When the band of the Si-O stretch of OH bonded to Si (mixed with the bend of OH bonded to Si; the lower in wavenumber of 2 such; 2 modes per cell) at the reacting site after the step O-SiH2I* + H2O → O-SiH2(OH)* + HI (earlier: SiH2I2 binds at O-H and loses I as HI) on alpha-cristobalite SiO<sub>2</sub> (101) surface carrying 4.9 × 10¹⁴ single silanols/cm² (1.6 nm² cell) is calculated with rev-vdW-DF2 (remark: not checked against measurements; the product may have lower forms), the I<sub>IR</sub> per cell (E ⊥ surface) is 61 km/mol.